Computed values

As1 C1 Nb1 Zr1 [P3̄m1, No. 164] (P3̄m1 ordering, 15% unlike pairs) was studied in r2SCAN-L (remark: doubtful: it includes the strain energy of another functional's geometry), where its energy difference ΔE with respect to the P3̄m1 arrangement having 10% dissimilar-atom pairs equals 26.38 meV atom⁻¹.